| formula | system | method | remark | O(film)–Ru(electrode) contacts per unit interface area [per nm²] | length of the shortest contact between oxygen in the film and ruthenium in the electrode [Å] | mean interfacial bond length between film O and electrode Ru [Å] | Si(film)–Ru(electrode) contacts per unit interface area [per nm²] | length of the shortest contact between silicon in the film and ruthenium in the electrode [Å] | mean interfacial bond length between film Si and electrode Ru [Å] |
|---|---|---|---|---|---|---|---|---|---|
| a shorted capacitor of polar (Pca21) Hf0.5Zr0.5O2 (111) between Ru(0001) electrodes | 6 cation planes thick, ordered alloy, hcp Ru strained to fit the film, abrupt single-domain model, polarization counted from cubic fluorite, with Si in place of all the outermost cations at its top interface, polarized away from the top interface, at the interface that the polarization points away from | r2SCAN+rVV10 | not checked against measurements; the film became distorted at an interface; the film reconstructed here | 8.8 | 2.02 | 2.11 | 6.6 | 2.44 | 2.70 |